Simulation summary

Si2N2O in Cmc21, no. 36, cleavage fracture on (010) planes, sinoite, axes with c < b < a, cut at a 1.37 Å gap between atomic planes, both slabs ending in N by r2SCAN meta-GGA (remark: on a k-mesh that may miss the band edges) → calculated band gap at a rigid opening of 1.4 Å 1.65 eV, calculated band gap at a rigid opening of 1.9 Å 1.44 eV, calculated band gap at a rigid opening of 2.6 Å 1.40 eV, calculated band gap at a rigid opening of 3.6 Å 1.36 eV
polar orthorhombic (Pca21) ZrO2 with La on 6.25% of the cation sites and compensating vacancies on 1.56% of the O sites, clamped to the polar phase's (001) plane at 0% biaxial strain, in its own lowest orientation, one quasi-random Zr30La2O63 cell by DFT (PBEsol) (remark: not checked against measurements) → pseudocubic short-axis length 5.076 Å, median of the three pseudocubic lattice parameters 5.117 Å, length of the longest pseudocubic cell edge 5.284 Å
m-HfO2, missing O atom complexed with Al substituting for Hf, oxygen site having 4 hafnium neighbours, mean distance 2.20 Å, excess of spin-up over spin-down worth 0 μB at charge -1 and 1 μB at charge -2 by r2SCAN meta-GGA (remark: the pair isn't bound at some charges; one charge would lose its carrier to a band; from an extrapolated curve; such barriers missed their lab check, and real ones can be far lower) → Marcus barrier for conduction-band electron capture by the -1 charge state 0.26 eV
H-passivated Si(111) surface with one H per top-layer Si, ordered monolayer of the alkene C8H3F5 (Si-H* + R-CH=CH2 → Si-CH2CH2R*, R = pentafluorophenyl) by optB88-vdW on rev-vdW-DF2 geometries (remark: not checked against measurements; a small difference, which magnifies errors) → incremental reaction energy per added molecule (2.61 → 3.13 nm⁻², negative if exothermic) -2.4 eV, incremental reaction energy per added molecule (3.13 → 3.91 nm⁻², negative if exothermic) -2.8 eV